Relaxed structures from a DFT study of one Ne atom in amorphous Zr2Al2O7

They can include metastable forms, forms that only their symmetry keeps from distorting, and reference structures, such as a clean host or a free molecule. Many lattices were held, and may come from another functional. Learned potentials proposed many of the starting structures, and made any amorphous part.

A cell of the film with one added Ne (20 Al, 1 Ne, 70 O and 20 Zr atoms), relaxed in r2SCAN+rVV10:
111
Lattice="10.9056 -0.0565 -0.1702 -0.058 10.5838 0.0321 -0.1712 0.032 10.5591" pbc="T T T"
O 3.396 5.099 0.017
Al 2.33 9.48 0.171
Zr 10.021 5.375 0.264
O 6.158 6.173 0.253
Zr 4.211 7.03 0.266
Al 7.378 2.368 0.364
O 6.16 3.579 0.679
O 0.659 3.976 0.683
O 4.106 9.099 0.737
O 9.118 0.014 1.045
O 8.826 7.003 0.996
Zr 6.868 10.077 1.332
Zr 10.44 2.486 1.415
O 2.441 6.994 1.389
Zr 4.817 2.142 1.578
Zr 2.139 5.008 1.744
Al 6.146 5.044 1.711
O 3.157 0.994 1.861
O 7.38 1.703 1.996
O 6.431 8.224 1.967
O 2.029 9.442 2.007
O 9.289 4.043 2.09
O 4.681 5.933 2.242
O 5.389 0.229 2.385
O 3.327 3.425 2.373
O 0.249 5.97 2.429
O 0.324 0.848 2.476
Al 3.775 9.837 2.502
Zr 8.41 7.717 2.82
Zr 1.156 7.873 2.777
O 10.271 8.785 2.826
Al 9.645 10.501 2.825
O 5.749 3.526 3.028
O 7.138 5.893 2.957
O 0.765 3.312 3.213
O 7.989 9.804 3.205
Al 5.48 7.18 3.331
Zr 2.037 1.546 3.449
O 4.129 8.355 3.598
O 9.363 1.518 3.821
O 2.62 5.603 3.771
Zr 7.408 2.531 3.873
Zr 10.318 4.615 3.889
O 3.266 0.005 4.248
Zr 4.152 4.27 4.214
O 9.338 6.59 4.246
O 6.884 7.807 4.417
O 8.393 4.112 4.684
O 6.7 0.975 4.844
O 3.322 2.515 4.783
O 1.569 8.008 4.766
O 5.321 5.9 4.893
Zr 7.484 5.927 5.207
Al 3.409 9.015 5.211
O 0.971 0.898 5.253
Al 10.356 1.692 5.3
Al 2.313 6.404 5.339
Zr 7.073 9.622 5.297
O 0.606 5.762 5.418
O 5.7 3.176 5.51
O 9.149 9.055 5.633
Zr 4.708 1.245 5.686
O 5.049 9.77 5.756
O -0.113 3.422 5.852
Zr 10.472 7.479 6.001
O 2.989 5.006 6.294
O 3.549 7.475 6.26
O 9.381 1.005 6.564
O 9.096 6.119 6.646
Al 1.774 0.537 6.807
O 2.352 9.487 6.809
O 6.844 5.019 6.959
Zr 4.898 5.961 7.073
O 6.337 7.448 7.068
O 3.332 1.284 7.231
Al 6.261 3.28 7.226
Zr 0.945 4.616 7.257
O 7.394 9.834 7.304
Al 9.174 9.924 7.33
O 5.76 1.591 7.56
O 0.924 6.676 7.648
O 8.01 3.131 7.716
O 10.392 8.652 7.755
O 0.711 1.429 7.914
Al 8.565 4.926 7.855
Al 3.295 8.367 7.916
O 4.796 4.101 8.088
Al 6.327 8.786 8.192
O 10.231 4.206 8.329
Zr 9.623 2.093 8.368
O 4.688 9.457 8.419
O 2.001 3.519 8.696
O 4.238 6.908 8.714
O 9.23 0.16 8.922
Zr 4.527 0.799 8.94
Al 0.564 7.878 9.126
Al 3.592 3.961 9.347
Ne 6.72 4.377 9.334
O 8.407 5.91 9.339
Al 1.649 1.848 9.393
O 2.309 8.251 9.395
O 2.543 0.332 9.627
O 6.958 8.666 9.842
O 3.788 2.414 10.18
O 0.204 6.574 10.218
O 8.787 2.763 10.325
Al 7.415 7.044 10.292
O 6.102 1.036 10.398
O 0.156 1.562 10.389
O 0.344 9.239 10.45
Al 10.119 10.464 10.38

A cell of the film with one added Ne (20 Al, 1 Ne, 70 O and 20 Zr atoms), relaxed in r2SCAN+rVV10:
111
Lattice="10.9056 -0.0565 -0.1702 -0.058 10.5838 0.0321 -0.1712 0.032 10.5591" pbc="T T T"
O 5.733 0.762 0.059
O 3.385 5.094 0.075
Zr 10.003 5.369 0.199
Zr 4.097 7.055 0.218
Al 2.326 9.488 0.222
O 6.032 6.28 0.251
O 6.244 3.74 0.545
O 0.666 4.026 0.664
Al 7.8 3.049 0.838
O 4.056 9.059 0.809
O 9.175 0.155 1.038
O 8.782 6.97 0.96
O 2.309 6.985 1.347
Zr 10.554 2.455 1.387
Zr 6.832 10.174 1.362
Zr 4.904 2.097 1.483
Al 6.047 5.137 1.684
Zr 2.119 4.996 1.786
O 3.228 0.99 1.869
O 7.251 1.773 1.929
O 9.009 3.866 1.989
O 6.447 8.301 1.97
O 2.017 9.457 2.074
O 4.606 5.992 2.276
O 3.313 3.421 2.381
O 0.132 5.939 2.413
O 0.383 0.861 2.515
Al 3.785 9.851 2.541
O 5.417 0.226 2.562
Zr 8.382 7.747 2.775
Zr 1.112 7.879 2.779
O 10.243 8.804 2.75
Al 9.665 10.54 2.812
O 7.088 5.961 2.928
O 5.751 3.588 2.968
O 0.722 3.374 3.179
O 8.021 9.863 3.207
Al 5.472 7.227 3.333
Zr 2.107 1.583 3.458
O 4.112 8.381 3.639
O 9.35 1.578 3.78
O 2.573 5.643 3.779
Zr 7.373 2.607 3.888
Zr 10.283 4.655 3.919
Zr 4.149 4.323 4.193
O 9.311 6.629 4.244
O 3.262 0.046 4.288
O 6.88 7.874 4.411
O 8.37 4.179 4.679
O 3.321 2.576 4.8
O 1.443 7.99 4.79
O 6.751 1.061 4.901
O 5.328 5.934 4.887
O 0.965 0.939 5.246
Zr 7.47 6.023 5.246
Al 3.478 9.073 5.247
Al 10.345 1.721 5.263
Zr 7.115 9.7 5.264
O 0.574 5.739 5.401
Al 2.29 6.439 5.362
O 5.701 3.23 5.522
O 9.183 9.1 5.603
Zr 4.714 1.306 5.702
O 10.763 3.39 5.659
O 5.095 9.828 5.759
Zr 10.486 7.506 5.967
O 3.551 7.508 6.232
O 3.023 5.028 6.266
O 9.4 1.044 6.556
O 9.084 6.168 6.695
Al 1.759 0.576 6.802
O 2.361 9.52 6.81
O 6.848 5.025 6.951
O 6.343 7.435 7.03
Zr 4.9 5.948 7.066
O 3.301 1.329 7.204
Al 6.268 3.298 7.29
Zr 0.935 4.632 7.252
O 7.442 9.843 7.29
Al 9.226 9.948 7.3
O 5.697 1.621 7.565
O 1.008 6.718 7.574
O 10.46 8.687 7.697
O 7.997 3.147 7.781
O 0.763 1.552 7.922
Al 8.511 4.918 7.862
Al 3.273 8.349 7.896
Al 6.354 8.782 8.145
O 4.917 4.163 8.213
O 10.224 4.25 8.304
Zr 9.681 2.124 8.364
O 4.695 9.408 8.391
O 2.029 3.639 8.659
O 4.161 6.867 8.672
O 9.448 0.145 8.875
Zr 4.455 0.738 8.93
Al 0.585 7.929 9.086
Ne 7.38 1.113 9.245
Al 1.771 1.925 9.411
Al 3.615 4.022 9.363
O 8.191 5.685 9.424
O 2.325 8.251 9.419
O 2.514 0.289 9.598
O 7.016 8.642 9.768
O 3.615 2.434 10.136
O 0.053 6.605 10.052
O 8.955 2.838 10.314
Al 7.346 7.013 10.274
O 0.28 1.569 10.425
Al 10.195 10.486 10.4
O 0.364 9.211 10.491

A cell of the film (20 Al, 70 O and 20 Zr atoms), relaxed in r2SCAN+rVV10:
110
Lattice="10.9056 -0.0565 -0.1702 -0.058 10.5838 0.0321 -0.1712 0.032 10.5591" pbc="T T T"
O 9.197 3.017 -0.112
O 3.365 4.96 0.116
Zr 4.007 6.936 0.167
Al 7.321 7.346 0.194
Al 2.32 9.395 0.197
O 5.973 6.272 0.293
Zr 9.956 5.329 0.406
O 6.189 3.717 0.511
O 0.637 4.016 0.708
O 4.074 8.935 0.743
O 9.294 0.195 1.093
O 8.818 6.938 1.051
Zr 7.076 10.37 1.215
O 2.256 6.872 1.307
Zr 5.038 2.04 1.446
Zr 10.444 2.439 1.488
O 6.835 8.388 1.622
Al 6.039 5.07 1.718
O 3.348 0.914 1.823
Zr 2.117 4.871 1.843
O 7.301 1.756 1.89
O 2.077 9.394 2.035
O 9.193 3.91 2.292
O 4.579 5.887 2.339
O 5.531 0.112 2.406
O 3.378 3.315 2.387
O 0.461 0.821 2.492
O 0.165 5.944 2.471
Al 3.887 9.78 2.452
Zr 1.189 7.83 2.79
O 10.322 8.763 2.801
O 7.036 6.02 2.937
Zr 8.429 7.799 2.864
Al 9.797 10.497 2.883
O 5.807 3.568 2.992
O 0.821 3.339 3.15
O 8.108 9.896 3.213
Zr 2.167 1.52 3.375
Al 5.426 7.039 3.492
Zr 7.592 2.648 3.633
O 4.174 8.319 3.593
O 9.473 1.543 3.794
O 2.581 5.57 3.829
Zr 10.327 4.626 3.945
O 3.32 0.002 4.247
Zr 4.161 4.22 4.213
O 9.307 6.637 4.332
O 6.855 7.921 4.396
O 6.706 1.243 4.782
O 3.232 2.528 4.806
O 8.408 4.203 4.77
O 1.573 8.008 4.776
O 5.357 5.854 4.939
Zr 7.116 9.853 5.136
Al 3.498 9.02 5.214
O 0.966 0.835 5.261
Al 10.409 1.704 5.332
Zr 7.513 6.032 5.325
O 0.565 5.821 5.446
Al 2.306 6.413 5.379
O 9.278 9.252 5.543
Zr 4.662 1.294 5.68
O 5.406 3.315 5.741
O 0.035 3.428 5.749
O 5.136 9.814 5.695
Zr 10.521 7.62 5.962
O 3.609 7.435 6.21
O 2.956 4.991 6.342
O 9.32 1.189 6.621
Al 1.748 0.481 6.815
O 9.015 6.45 6.822
O 2.393 9.444 6.802
O 7.034 4.806 7.003
Zr 4.902 5.78 7.078
O 6.344 7.218 7.061
O 3.277 1.275 7.227
Zr 0.952 4.636 7.22
O 7.432 9.744 7.151
Al 9.187 10.015 7.295
Al 6.213 3.163 7.362
O 5.7 1.446 7.51
O 0.98 6.749 7.594
O 10.48 8.796 7.698
O 0.708 1.41 7.946
Al 8.546 5.175 7.946
Al 3.241 8.223 7.876
O 10.021 4.15 7.994
Al 6.386 8.668 8.047
O 4.953 4.085 8.336
O 4.705 9.249 8.351
Zr 9.657 2.119 8.51
O 7.609 2.864 8.456
O 4.06 6.701 8.637
O 1.956 3.569 8.669
O 9.226 0.159 8.948
Zr 4.476 0.597 8.898
Al 0.498 7.873 9.09
Al 1.767 1.82 9.394
Al 3.563 3.91 9.383
O 2.272 8.148 9.417
O 2.502 0.185 9.587
O 8.022 5.31 9.641
O 7.142 8.645 9.612
O 10.646 6.466 9.722
Al 7.403 3.63 10.036
O 3.609 2.306 10.095
O 5.779 0.868 10.425
O 0.209 1.572 10.385
Al 10.194 10.466 10.366
O 0.327 9.161 10.489

A cell of the film with one added Ne (20 Al, 1 Ne, 70 O and 20 Zr atoms), relaxed in r2SCAN+rVV10:
111
Lattice="10.7148 -0.112 -0.1172 -0.1106 10.9551 0.1812 -0.1167 0.1838 10.5795" pbc="T T T"
O 4.949 0.805 0.144
O 9.445 2.404 0.053
O 8.866 7.251 0.187
O 7.806 10.582 0.207
Zr 9.884 0.263 0.421
O 1.399 7.546 0.526
O 6.892 5.353 0.557
O 9.486 5.014 0.863
Zr 3.047 0.318 0.985
O 3.63 9.014 1.01
O 0.853 3.254 1.347
Al 5.307 5.038 1.349
O 2.774 5.209 1.274
Al 8.181 6.171 1.501
O 7.572 2.988 1.588
O 0.953 10.924 1.593
O 4.776 6.659 1.663
Zr 5.532 8.508 1.831
O 9.586 9.368 1.947
Zr 9.622 3.307 2.121
Zr 2.772 7.109 2.152
O 9.784 1.179 2.269
O 3.229 2.279 2.333
O 7.41 7.54 2.454
Ne -0.076 6.819 2.7
Zr 2.149 3.94 2.795
Al 0.486 9.726 2.771
O 5.271 4.224 2.883
O 6.437 9.882 2.963
O 8.18 5.064 3.058
O 3.19 10.858 3.207
O 1.755 8.647 3.27
O 5.672 1.46 3.537
Zr 6.786 3.185 3.458
O 0.196 4.384 3.534
Zr 8.359 9.05 3.541
O 4.25 8.099 3.628
Al 3.882 1.434 3.733
O 2.426 5.874 3.775
Al 9.576 0.922 4.003
O 8.981 2.659 4.075
O 10.492 10.196 4.182
O 8.149 -0.006 4.309
Al 3.101 9.428 4.251
Al 6.205 10.914 4.431
Al 8.216 5.965 4.54
O 9.185 7.462 4.619
O 1.891 2.922 4.704
O 6.545 6.127 5.13
O 4.662 10.027 5.073
O 7.152 8.818 5.324
Zr 0 3.602 5.376
O 10.565 1.178 5.525
O 3.784 1.498 5.501
Zr 5.365 7.833 5.461
O 6.847 3.404 5.564
Al 2.357 6.04 5.568
O 9.327 5.267 5.763
O 3.854 4.81 5.854
O 2.131 9.816 5.857
Al 0.442 10.505 5.948
O 6.418 0.604 5.998
O 1.074 7.31 6.102
O 3.454 7.43 6.139
Al 10.063 7.268 6.207
O 1.346 4.752 6.335
Zr 2.874 3.118 6.615
Zr 5.715 4.824 6.618
O 9.866 9.14 6.681
O 9.301 3.013 7.045
Zr 7.541 9.911 7.025
Zr 4.389 10.95 7.016
Al 2.241 8.373 7.058
O 5.539 9.134 7.096
Zr 7.197 2.175 7.239
Al 10.267 1.454 7.402
O 8.661 0.631 7.504
O 5.182 2.948 7.46
Al 9.052 4.865 7.5
O 5.606 6.617 7.511
O 1.114 2.544 7.711
O 0.666 10.96 7.726
O 9.639 6.636 7.853
O 3.352 1.304 7.992
O 7.356 4.457 8.027
O 6.056 0.234 8.322
O 3.462 9.206 8.275
Al -0.119 9.545 8.45
O 3.198 4.162 8.522
O 7.528 8.65 8.507
O 1.133 8.307 8.596
Al 1.784 0.966 8.809
Zr 5.234 8.057 8.804
O 9.634 4.553 9.143
O 0.027 1.329 9.421
Zr 4.367 2.694 9.405
O 6.737 2.375 9.479
O 3.545 7.086 9.632
O 1.24 5.306 9.742
Zr 10.459 6.587 9.843
O 9.711 9.636 9.771
Zr 0.497 3.378 9.944
Al 3.033 5.376 9.948
Al 6.412 0.667 9.995
Al 2.437 8.72 9.969
O 2.064 10.51 10.011
O 2.396 2.127 10.187
Zr 7.835 4.015 10.188
Al 8.043 8.98 10.186
O 4.548 4.377 10.527
O 6.185 8.676 10.548

A cell of the film with one added Ne (20 Al, 1 Ne, 70 O and 20 Zr atoms), relaxed in r2SCAN+rVV10:
111
Lattice="10.7148 -0.112 -0.1172 -0.1106 10.9551 0.1812 -0.1167 0.1838 10.5795" pbc="T T T"
O 4.935 0.761 0.116
O 9.418 2.424 0.055
O 7.848 10.584 0.095
O 8.867 7.276 0.207
Zr 9.887 0.286 0.396
O 1.345 7.565 0.542
O 6.911 5.409 0.552
O 9.535 5.071 0.908
Zr 3.025 0.376 1.022
O 3.592 9.032 1.038
O 2.765 5.245 1.214
O 0.837 3.274 1.312
Al 5.329 5.079 1.328
Al 8.199 6.197 1.53
O 7.566 3.126 1.609
O 0.922 10.909 1.568
O 4.759 6.679 1.675
Ne 7.072 0.84 1.787
Zr 5.495 8.514 1.812
O 9.511 9.409 1.936
Zr 9.614 3.341 2.132
Zr 2.726 7.132 2.134
O 3.254 2.267 2.167
O 9.791 1.215 2.252
O 7.386 7.551 2.48
Zr 2.197 3.947 2.696
Al 0.424 9.722 2.748
O 5.235 4.277 2.87
O 8.18 5.098 3.091
O 6.314 9.783 3.11
O 1.68 8.637 3.255
O 3.023 10.957 3.296
Zr 6.721 3.222 3.485
O 5.498 1.565 3.629
O 0.269 4.296 3.562
O 4.151 8.137 3.603
Zr 8.327 9.048 3.572
O 2.446 5.866 3.736
Al 3.612 1.598 3.832
Al 9.541 0.927 3.976
O 8.955 2.669 4.075
O 8.069 0.043 4.219
Al 3.021 9.47 4.236
O 10.431 10.189 4.174
Al 6.206 0.051 4.26
O 2.255 2.82 4.508
Al 8.235 5.973 4.581
O 9.258 7.437 4.592
O 4.619 10.009 5.088
O 6.569 6.173 5.234
Zr 5.363 7.934 5.314
Zr -0.02 3.565 5.392
O 7.242 8.772 5.38
O 10.603 1.195 5.469
Al 2.44 5.98 5.53
O 3.76 1.369 5.623
O 6.849 3.418 5.576
O 3.902 4.774 5.844
O 9.364 5.208 5.753
O 2.09 9.73 5.846
Al 0.434 10.48 5.93
O 6.4 0.585 6.008
O 1.154 7.208 6.127
O 1.425 4.636 6.197
O 3.569 7.35 6.176
Al 10.134 7.265 6.191
Zr 2.953 3.065 6.619
Zr 5.716 4.872 6.685
O 9.928 9.114 6.664
O 9.352 3.01 7.05
Al 2.291 8.307 7.06
O 5.551 9.024 7.066
Zr 7.524 9.893 7.051
Zr 4.381 10.881 7.07
Zr 7.202 2.188 7.216
O 8.674 0.634 7.441
Al 10.291 1.439 7.391
O 5.187 2.954 7.473
Al 9.073 4.862 7.506
O 1.156 2.519 7.647
O 0.676 10.971 7.702
O 9.656 6.622 7.82
O 5.635 6.406 7.915
O 7.399 4.381 8.014
O 3.402 1.289 8.06
O 6.083 0.141 8.306
O 3.464 9.208 8.252
Al -0.074 9.541 8.436
O 3.2 4.16 8.515
O 7.541 8.627 8.519
O 1.157 8.291 8.589
Al 1.797 0.974 8.805
Zr 5.248 8.041 8.838
O 9.612 4.585 9.174
O 0.018 1.36 9.387
Zr 4.37 2.704 9.431
O 6.715 2.356 9.489
O 1.235 5.324 9.697
O 3.506 7.136 9.671
O 9.752 9.622 9.752
Zr 0.49 3.403 9.929
Al 3.036 5.402 9.916
Zr 10.448 6.607 9.858
Al 6.397 0.629 9.954
Al 2.419 8.739 9.979
O 2.05 10.521 10.008
O 2.369 2.147 10.177
Zr 7.812 4.026 10.192
Al 8.072 8.993 10.18
O 4.568 4.412 10.514
O 6.191 8.732 10.565

A cell of the film with one added Ne (20 Al, 1 Ne, 70 O and 20 Zr atoms), relaxed in r2SCAN+rVV10:
111
Lattice="10.7148 -0.112 -0.1172 -0.1106 10.9551 0.1812 -0.1167 0.1838 10.5795" pbc="T T T"
O 9.423 2.435 0.069
O 4.925 0.782 0.157
O 8.845 7.282 0.196
O 7.794 10.604 0.225
Zr 9.869 0.286 0.431
O 1.355 7.557 0.537
O 6.908 5.379 0.575
O 9.531 5.074 0.904
O 3.598 9.036 1.041
Zr 3.018 0.357 1.052
O 0.826 3.265 1.337
O 2.829 5.216 1.251
Al 5.312 5.064 1.351
Al 8.192 6.201 1.523
O 7.535 2.998 1.598
O 0.911 10.916 1.594
O 4.792 6.68 1.686
Zr 5.513 8.533 1.837
O 9.544 9.38 1.96
Zr 9.598 3.335 2.137
Zr 2.766 7.14 2.128
O 3.245 2.244 2.163
O 9.762 1.207 2.275
O 7.393 7.559 2.475
Zr 2.186 3.927 2.719
Al 0.451 9.718 2.782
O 5.235 4.246 2.883
O 6.392 9.908 2.99
O 8.193 5.069 3.051
O 1.712 8.627 3.278
O 3.023 10.936 3.322
Zr 6.712 3.155 3.464
O 5.508 1.518 3.59
O 0.252 4.24 3.588
O 4.226 8.14 3.589
Zr 8.323 9.065 3.562
O 2.41 5.871 3.704
Al 3.629 1.587 3.828
Al 9.516 0.934 3.994
O 8.905 2.667 4.077
Al 6.209 0.018 4.248
O 10.431 10.203 4.191
O 8.077 0.023 4.306
Al 3.06 9.436 4.273
O 2.334 2.838 4.505
Al 8.204 5.96 4.534
O 9.201 7.433 4.603
O 6.536 6.121 5.132
O 4.639 9.996 5.093
Zr 10.578 3.48 5.32
Zr 5.347 7.851 5.444
O 7.179 8.773 5.355
O 10.561 1.227 5.487
Al 2.34 6.048 5.47
O 3.797 1.403 5.627
O 6.8 3.377 5.576
O 9.263 5.166 5.752
O 3.836 4.861 5.913
O 2.071 9.83 5.864
Al 0.407 10.535 5.944
O 6.383 0.595 6.014
O 3.406 7.509 6.001
O 1.361 4.658 6.125
O 1.042 7.291 6.059
Al 10.052 7.337 6.204
Zr 2.909 3.084 6.614
Zr 5.709 4.837 6.619
O 9.853 9.162 6.683
Al 2.201 8.386 7.015
Zr 7.516 9.905 7.023
O 9.25 3.007 7.098
O 5.532 9.117 7.106
Zr 4.364 10.911 7.067
Zr 7.143 2.154 7.248
Al 10.243 1.459 7.428
O 8.644 0.626 7.477
O 5.135 2.977 7.487
Al 8.996 4.89 7.523
O 5.517 6.626 7.505
O 1.092 2.561 7.634
O 0.63 10.991 7.721
Ne 2.31 6.182 7.829
O 9.617 6.63 7.812
O 3.341 1.291 8.05
O 7.31 4.486 8.049
O 6.052 0.233 8.337
O 3.435 9.162 8.267
O 7.52 8.648 8.517
Al -0.133 9.573 8.461
O 3.119 4.097 8.6
O 1.103 8.325 8.581
Al 1.764 0.963 8.833
Zr 5.225 8.054 8.826
O 9.594 4.586 9.164
O -0.005 1.364 9.405
Zr 4.336 2.68 9.444
O 6.715 2.373 9.487
O 3.561 7.106 9.734
O 1.216 5.324 9.809
O 9.689 9.667 9.775
Zr 0.486 3.403 9.95
Zr 10.424 6.597 9.877
Al 6.388 0.665 10.014
Al 3.04 5.367 10.001
Al 2.411 8.736 9.978
O 2.028 10.508 10.019
O 2.34 2.119 10.2
Zr 7.793 4.014 10.201
Al 8.024 9.008 10.194
O 4.599 4.394 10.511
O 6.17 8.715 10.553

A cell of the film with one added Ne (20 Al, 1 Ne, 70 O and 20 Zr atoms), relaxed in r2SCAN+rVV10:
111
Lattice="10.7148 -0.112 -0.1172 -0.1106 10.9551 0.1812 -0.1167 0.1838 10.5795" pbc="T T T"
O 9.452 2.55 -0.046
O 4.943 0.793 0.154
O 7.837 10.632 0.235
O 8.846 7.317 0.344
Zr 9.938 0.256 0.394
O 6.963 5.391 0.576
O 1.412 7.623 0.687
Zr 3.051 0.362 1.043
O 3.619 9.062 1.046
O 9.638 5.14 1.093
O 0.859 3.284 1.202
O 2.766 5.272 1.225
Al 5.348 5.086 1.319
O 7.601 3.048 1.584
O 0.964 10.88 1.599
Al 8.154 6.204 1.655
O 4.796 6.694 1.653
Zr 5.506 8.574 1.836
O 9.582 9.384 1.95
O 3.274 2.229 2.142
Zr 9.633 3.243 2.104
O 9.815 1.151 2.222
Zr 2.828 7.113 2.248
O 7.306 7.591 2.468
Zr 2.226 3.9 2.654
O 5.219 4.231 2.821
Al 0.489 9.687 2.784
O 6.39 9.957 2.966
O 8.12 5.114 3.159
O 1.758 8.627 3.327
O 3.095 10.939 3.316
Zr 6.773 3.269 3.478
O 0.327 4.137 3.508
Zr 8.315 9.03 3.506
O 5.569 1.575 3.605
O 4.246 8.107 3.639
Al 3.694 1.596 3.822
O 2.433 5.832 3.77
Al 9.554 0.859 3.966
O 8.947 2.559 4.002
Al 6.246 0.057 4.236
O 10.505 10.191 4.193
O 9.367 7.382 4.312
Al 3.11 9.46 4.29
O 2.37 2.819 4.486
O 8.013 10.899 4.501
Al 8.294 5.944 4.762
O 6.491 6.051 5.097
O 4.699 9.98 5.095
O 7.273 8.646 5.33
Zr 0.016 3.465 5.362
O 10.589 1.172 5.494
O 9.328 4.674 5.514
Zr 5.397 7.801 5.455
O 3.823 1.363 5.619
O 6.841 3.326 5.598
Al 2.385 5.977 5.566
O 3.887 4.801 5.894
O 2.126 9.756 5.888
O 6.444 0.556 6.013
Al 10.068 7.464 5.956
Al 0.485 10.518 5.952
O 3.459 7.392 6.135
O 1.427 4.594 6.193
O 1.052 7.204 6.202
Zr 2.972 3.059 6.615
Zr 5.74 4.812 6.624
O 8.757 6.528 6.674
O 9.947 9.149 6.687
Zr 7.582 9.85 6.981
Al 2.266 8.324 7.091
O 5.609 9.088 7.086
Zr 4.428 10.899 7.075
Zr 7.183 2.114 7.285
O 9.296 2.936 7.276
Al 8.95 4.823 7.329
Al 10.272 1.41 7.443
O 8.692 0.55 7.469
O 5.146 2.949 7.491
O 5.613 6.582 7.565
O 1.141 2.52 7.661
O 0.695 10.988 7.723
O 7.317 4.363 8.015
O 3.394 1.285 8.052
O 6.095 0.266 8.343
O 3.538 9.212 8.282
Al -0.017 9.582 8.511
O 3.134 4.145 8.554
Ne 9.542 7.378 8.58
O 1.216 8.344 8.624
O 7.541 8.702 8.569
Al 1.815 0.979 8.823
Zr 5.291 8.058 8.816
O 9.554 4.919 9.068
O 0.036 1.348 9.414
Zr 4.351 2.704 9.442
O 6.718 2.394 9.524
O 1.234 5.386 9.731
O 3.548 7.136 9.66
Zr 0.501 3.452 9.796
O 9.741 9.66 9.798
Al 3.048 5.418 9.923
Al 6.412 0.677 10.029
Al 2.494 8.759 9.993
O 2.053 10.518 10.014
Zr 7.813 4.056 10.125
O 2.374 2.145 10.172
Al 8.047 9.03 10.25
O 4.591 4.457 10.48
Zr -0.176 6.644 10.552
O 6.18 8.752 10.57

A cell of the film with one added Ne (20 Al, 1 Ne, 70 O and 20 Zr atoms), relaxed in r2SCAN+rVV10:
111
Lattice="10.8257 0.3642 -0.146 0.3606 10.7993 0.1118 -0.1479 0.1158 10.9302" pbc="T T T"
O 4.206 10.71 0.087
O 6.293 4.762 0.217
O 6.78 1.082 0.28
O 1.778 1.615 0.293
Zr 4.914 8.788 0.265
Al 7.573 10.214 0.304
O 3.504 7.029 0.398
O 10.91 4.095 0.526
Al 10.767 2.214 0.659
Zr 7.339 2.856 0.659
O 9.131 9.671 1.036
Al 7.403 5.779 1.212
Al 4.226 2.584 1.311
O 3.386 4.176 1.298
O 9.092 2.276 1.474
O 1.317 5.988 1.529
O 6.519 9.339 1.51
Zr 2.505 10.801 1.481
O 0.404 10.688 1.575
Al 2.549 7.282 1.942
O 5.754 2.886 2.117
O 8.045 4.45 2.064
O 6.348 6.859 2.065
O 3.664 8.978 2.112
Zr 1.529 4.035 2.326
O 3.451 1.478 2.404
O 0.525 2.225 2.819
O 8.887 7.608 2.824
O 1.361 8.336 2.828
Zr 10.255 9.539 2.808
Al 7.262 8.473 2.863
Zr 9.387 3.406 3.225
O 10.606 5.098 3.165
O 3.69 6.677 3.3
Al 5.424 6.506 3.519
O 2.183 10.768 3.642
O 8.06 9.902 3.701
O 9.908 0.401 3.79
Al 5.984 3.132 3.824
Al 2.968 9.169 3.815
O 2.485 4.434 3.998
Al 3.405 1.092 4.153
O 5.944 4.934 4.211
O 7.512 2.314 4.306
Zr 9.792 6.565 4.32
O 6.115 8.021 4.267
Al 0.621 0.979 4.473
O 8.622 4.89 4.641
O 4.319 10.163 4.622
O 4.784 2.159 4.743
O 10.411 8.614 4.754
Zr 8.201 0.388 4.962
O 10.156 2.496 4.976
Zr 2.765 5.979 5.136
O 2.6 8.154 5.214
O 2.139 1.815 5.253
Al 5.671 9.364 5.38
O 0.769 6.098 5.646
O 8.364 7.011 5.915
O 6.568 10.814 5.901
Zr 7.197 5.284 6.002
O 0.995 10.539 6.121
O 4.623 6.105 6.291
Zr 0.952 8.505 6.358
Al 9.889 3.074 6.556
Zr 5.509 1.83 6.71
O 5.884 3.84 6.74
O 2.597 4.578 6.723
O 8.804 9.866 6.688
Al 2.142 2.719 6.793
O 8.531 4.019 7.007
O 5.671 8.686 7.03
Al 8.953 8.161 7.092
O 0.527 3.497 7.166
Al 4.312 4.499 7.269
O 9.799 1.609 7.509
O 10.577 7.65 7.478
O 3.817 2.747 7.607
O 2.341 7.251 7.619
Al 0.475 0.32 7.683
O 7.257 1.423 7.652
Zr 0.796 5.482 7.748
Zr 4.488 7.409 8.034
O 1.847 1.324 8.059
Zr 7.064 10.158 8.149
O 4.844 0.497 8.156
O 7.166 5.775 8.245
O 7.991 8.267 8.524
O 0.74 9.54 8.53
Al 8.403 4.593 8.659
O 4.156 5.371 8.776
Al 8.624 1.619 8.911
O 9.959 5.38 8.89
O 3.665 8.775 9.242
Zr 3.452 1.343 9.405
Ne 1.81 3.526 9.518
Al 7.278 7.035 9.492
O 8.043 3.203 9.64
Zr 1.755 8.021 9.604
O 8.586 10.721 9.566
O 1.428 5.935 9.668
O 5.562 7.18 9.949
O 10.07 1.52 10.04
O 6.345 9.602 9.992
O 10.683 8.178 10.417
O 4.304 2.843 10.463
Zr 10.447 10.273 10.591
Zr 4.271 5.314 10.743
Zr 10.554 6.144 10.777
O 8.308 6.489 10.846
O 1.726 9.508 10.975
